First-principles data

free-standing HfO₂ slab (parent phase: tetragonal P42/nmc, orientation: (001), cation layers: 4), indexed on a 3.6 × 3.6 × 5.2 Å cell, with 2 H2O taken up on each face per 25 Å² cell by r²SCAN+rVV10 (remark: not checked against measurements; the film left that phase as it relaxed, and what it became depends on the search; sensitive to the arrangement of H; the k-mesh can miss a band edge) → ionisation energy I (mean of top and bottom faces) 6.37 eV, mean electron affinity of the two faces 1.24 eV, theoretical band-gap energy (counting any surface states) 5.13 eV
free-standing (110) slab of monoclinic (P21/c) ZrO₂ with 7 cation layers, bare by r²SCAN+rVV10 (remark: the same calculation in HSE06 missed its lab check; the k-mesh can miss a band edge) → bulk-referenced IP of the surface with the higher vacuum energy 6.18 eV, IP (bulk VBM, lower-vacuum-level side) 6.11 eV
free-standing (-101) slab of monoclinic (P21/c) Hf₀.₅Zr₀.₅O₂ with 10 cation layers, Hf and Zr in alternate planes, bare by r²SCAN+rVV10 (remark: not checked against measurements; the k-mesh can miss a band edge) → ionisation energy I (mean of top and bottom faces) 6.90 eV, mean electron affinity of the two faces 2.54 eV, theoretical band-gap energy (counting any surface states) 4.36 eV